monoclinic Ga2SiGeTe2 (space group #8); optB86b-vdW (remark: doubtful: it includes the strain energy of another functional's geometry); ΔE_mix vs. R-3m GaGeTe and R-3m GaSiTe 5.352 meV/atom